r2SCAN+rVV10 run on orthorhombic Hf2ZrNi2Pd2As4 in Fmm2, orthorhombic finished: enthalpy of formation = -0.76 eV per atom
optB88-vdW run on tetragonal Nb5Te4 in I4/m, tetragonal, Cd substituting for Nb (12-fold site), site fraction 1/15 (remark: doubtful: it includes the strain energy of another functional's geometry) finished: substitution energy = 2.24 eV
optB88-vdW run on tetragonal Mg4AlSn in P4/mmm, tetragonal finished: N(E) within ~0.4 eV of E_F = 0.351 states/eV per atom
r2SCAN run on orthorhombic Ca2Al2O5 in Ima2, orthorhombic, Na substituting for Al (4-fold site), site fraction 1/8 (remark: doubtful: the moment doesn't fit the electron count, so bands are partly filled on this k-mesh) finished: calculated widest band gap in the vicinity of the Fermi level = 4.130 eV, calculated E_gap (HOMO-LUMO) = 0.000 eV